Computed values

When rock-salt LaS is calculated with PW91, the E$_f$ is -2.3 eV atom⁻¹. When LaS (Fm-3m) is measured, the formation enthalpy is -456 kJ/mol (298 K). We ran r2SCAN+rVV10 on hexagonal MoWSe$_2$Te$_2$ in P-6m2 (remark: doubtful: it includes the strain energy of another functional's geometry) and found that its E$_f$ is -0.4 eV atom⁻¹. When rhombohedral Nb$_4$Te$_3$ in R-3m is calculated with DFT-r2SCAN (remark: doubtful: it includes the strain energy of another functional's geometry), the E$_f$ is 0.1 eV atom⁻¹. When cubic AgPdRb$_2$F$_6$ in Fm-3m is calculated with rev-vdW-DF2 (remark: doubtful: it includes the strain energy of another functional's geometry), the E$_f$ is -2.0 eV atom⁻¹.